Simulation summary

palladium silicide in P$\bar{6}$2m, Cd diffusing by the vacancy mechanism, on the Pd sublattice, in a pair with one Pd vacancy by r2SCAN meta-GGA -> QTAIM charge of Cd in the ground-state configuration 0.51 e, magnetic moment of the cadmium atom in the minimum-energy configuration 0 Bohr magnetons, relaxation volume in the lowest-energy state 4.2 Å^3, closest Cd-Pd contact in the lowest-energy structure 2.73 Å, closest Cd-Si contact in the lowest-energy structure 2.78 Å
cadmium telluride, As atom occupying a Te lattice site (AsTe), defect charge of -1 by r2SCAN meta-GGA -> mean Bader charge on 4 Cd atoms at 2.6 Å from the defect centre 0.57 e, mean Bader charge on 12 Te atoms at 4.6 Å from the defect centre -0.60 e